DFT results

With HSE06 on r2SCAN+rVV10 geometries, we obtain for polar orthorhombic Hf0.5Zr0.5O2 whose cation sites are 6.25% Gd and 3.12% Ce, with 1.56% of the O sites vacant to compensate (unstressed, disorder represented by a single Zr15Hf14Gd2CeO63 quasirandom cell) (remark: not checked against measurements; 4f levels left out) a calculated band gap (counting any defect levels) of 3.58 eV.
Calculations on a parallel bilayer of MoSi2N4 in AbBcBbA BcCaCcB stacking (sites lettered from the bottom, anions in capitals) with HSE06 on r2SCAN+rVV10 geometries (remark: not checked against measurements) yield a calculated band gap of 2.25 eV.